Computed values

Crystal; Symmetry; System; Method; Remark; sum of B atomic spin populations [electrons]; sum of N atomic spin populations [electrons]; sum of O atomic spin populations [electrons]
BN; F-43m; O on N's site next to a vacancy of N, charge +1, spin 1/2, about Cs symmetry; DD-PBE0 on HSE06 geometries; this charge is never the stable one; 0.82; 0.14; 0.03